## zirconium boride [P6/mmm, hexagonal], AlB2-type structure, in shear on (0001) along [2-1-10], other stresses relaxed
DFT-PBEsol results
shear stress (true) at 21% applied shear strain: 41.6 GPa

## PCl3 adsorbed on β-Si3N4(0001) with 6.0 NH2 and 6.0 NH per nm², coverage 0.67 per nm², intact
r2SCAN+rVV10 results
d_min(P_ads···N_surf), nonbonded: 3.02 Å
largest change in P–Cl bond distance upon adsorption: 0.041 Å

## elemental tantalum [Im-3m, cubic], freestanding (110) thin film (t = 1.17 nm), 5 atomic layers, with 6.5 Cl atoms/nm² adsorbed in an ordered layer on the top face, 300 K, current along [001]
DFT (r2SCAN) results
remark: not checked against measurements
conductance per unit width in the ballistic limit (Fermi energy shifted by -0.2 eV): 22.6 G₀/nm
conductance per unit width in the ballistic limit (Fermi energy shifted by -0.1 eV): 21.4 G₀/nm
conductance per unit width in the ballistic limit (Fermi energy shifted by +0.1 eV): 20.0 G₀/nm
conductance per unit width in the ballistic limit (Fermi energy shifted by +0.2 eV): 19.5 G₀/nm

## 4H-carborundum, point defect Ga(C), 4H polytype, hexagonal (h) C site, charge +2, 3 unpaired electrons, no free-carrier scattering, 1e20 defects/cm³
PBEsol (partly with r2SCAN force constants) + T-matrix and Boltzmann transport results
remark: the same calculation in r2SCAN missed its lab check on dopants that give free carriers; the defect's scattering is probably a little low; leaves out scattering by the defect's spin or reorientation; from a small supercell, whose images affect the defect strongly
average defect scattering rate of 2 THz phonons from the force-constant difference alone: 0.37 ns⁻¹
average defect scattering rate of 3 THz phonons from the force-constant difference alone: 1.9 ns⁻¹
average defect scattering rate of 4 THz phonons from the force-constant difference alone: 7.3 ns⁻¹
average defect scattering rate of 6 THz phonons from the force-constant difference alone: 220 ns⁻¹
average defect scattering rate of 8 THz phonons from the force-constant difference alone: 140 ns⁻¹
average defect scattering rate of 12 THz phonons from the force-constant difference alone: 110 ns⁻¹

## bare 2×2-reconstructed Si(111) containing adatoms and rest atoms, following hydrogen adsorption to 5.2 × 10¹⁴ cm⁻², 1.53 nm² cell
r2SCAN+rVV10 results
remark: a rebuilt layer, which a real surface needn't reach
broken backbonds per supercell: 7

## layered hexagonal (held flat) GaN with Y on 8.33% of the cation sites, clamped to the wurtzite phase's (0001) plane at -2% biaxial strain, one quasi-random Ga44Y4N48 cell
DFT (LDA) results
remark: not checked against measurements
a-axis lattice constant: 3.142 Å
c-axis length: 5.544 Å

## gas-phase dissociative ionization e⁻ + Ir(MeCp)(cod) → Ir(cod)⁺ + MeCp + 2 e⁻, cod: 1,5-cyclooctadiene
PBE0-D3(BJ)//ωB97X-D3(BJ) results
remark: not checked against measurements
thermodynamic threshold (T = 0 K): 10.70 eV

## amorphous In-Ga-Zn-O (In:Ga:Zn = 3:1:2), O atom (bonded to 2 In and 1 Ga at 1.83 to 2.14 Å), defect-free, quenched sample 5
DFT (r2SCAN) results
remark: such values missed their lab check; a learned potential made the glass
¹⁷O C_Q: 4.75 MHz
quadrupolar asymmetry: 0.76

## amorphous In-Ga oxide (In:Ga = 3:1), O atom (bonded to 2 In and 1 Ga; 3.42 Å from the defect) at an O vacancy holding two H (charge +2; as one H on metal and a hydroxyl; the missing O was bonded to 1 In and 2 Ga; nearest metals Ga at 1.7 Å, Ga at 2.2 Å, In at 2.4 Å, In at 3.2 Å and Ga at 3.4 Å)
HSE06 on r2SCAN geometries results
remark: such values missed their lab check; a learned potential made the glass; includes a lasting rearrangement of the glass
¹⁷O C_Q: 5.75 MHz

## conversion of HBr + Sn(OH)3(OSn(OH)3) to SnBr(OH)3 + Sn(OH)4 in water, undissociated molecules at 1 mol/L in pure water, no explicit solvent
DLPNO-CCSD(T)/CBS//B3LYP-D4 plus ωB97M-V/SMD solvation results
remark: checked against only a few measurements
reaction Gibbs energy ΔrG at 25 °C: -73.4 kJ/mol

## gaseous SnCl2(NH3)⁻, doublet, in loosely held pieces, anion of: amminedichlorotin
ωB97X-D3(BJ) results
ZPE: 1.032 eV
minimum harmonic frequency ω_min: 35 1/cm
highest harmonic frequency: 3589 1/cm

## amorphous In-Ga-Zn oxide (In:Ga:Zn = 3:1:1), O atom (neighbours Ga at 1.87 Å (which has 4 O), In at 2.20 Å (5 O), In at 2.26 Å (3 O), In at 2.43 Å (6 O); 3.08 Å from the defect) at an O vacancy (charge 0; the missing O was bonded to 2 In and 1 Zn; nearest metals In at 1.3 Å, In at 2.2 Å, Zn at 2.8 Å, Ga at 3.2 Å and In at 3.5 Å), 1 eV broadening, energy scale calibrated to ZnO's measured peak
r2SCAN with a full core hole results
remark: such values missed their lab check; a learned potential made the glass; includes a lasting rearrangement of the glass
leading-edge position of the O K-edge XAS at σ_abs = 0.25 Mb: 531.89 eV
normalized first moment of the O K-edge XAS spectrum over 528–548 eV: 538.00 eV
O K-edge XAS peak position (1st of 3 peaks): 534.0 eV
absorption peak position E_peak at the O K edge (peak 2 of 3): 536.4 eV
photon energy at the 3rd of 3 O K-edge absorption maxima: 542.4 eV

## rock-salt magnesium monoxide, B(Mg)–F(O) pair, charge +1, Cs symmetry, local vibrational mode: the 2nd highest of 3
DFT (r2SCAN) results
remark: its lab check passed, but had no case like this
change in harmonic wavenumber when the defect's boron-11 atom is replaced by boron-10: 24.0 1/cm

## Cl in place of one Co atom 0.7 Å below the Si-terminated CoSi2(111) surface
rev-vdW-DF2 results
remark: metastable, as the impurity lies over 1 eV lower away from the site
Cl height above the topmost atoms of the clean surface: -0.27 Å
displacement Δr of Cl from its nominal lattice site: 0.41 Å
Cl–Si NN distance: 2.58 Å
net Bader charge of Cl: -0.67 e
largest shift in a host atom's position: 0.95 Å

## missing O atom with N added, near the boundary of amorphous HfO2 on amorphous InGa3Zn2O8, 6.3 Å into the amorphous InGa3Zn2O8 from interface 1
DFT (r2SCAN) results
remark: one site in one model; a nearby site is lower; a lower state of another sort isn't counted; a lower structure may be missing; not checked against measurements
reaction energy for defect passivation using N2 molecules as source or sink of atoms, Fermi level at the middle of the amorphous InGa3Zn2O8 band gap (exothermic negative): 1.12 eV
E_reaction (passivation by NH3, −3/2 H2) at EF = E_midgap of a-InGa3Zn2O8, negative for exothermic: 2.11 eV

## Sc-substituted GaN in the layered hexagonal phase, kept flat, with Sc at 8.33% cation-site occupancy, stress-free, one quasi-random Ga44Sc4N48 cell
r2SCAN+rVV10 results
mean Bader net atomic charge on gallium: 1.70 e
mean Bader net atomic charge on scandium: 1.91 e
mean Bader net atomic charge on nitrogen: -1.72 e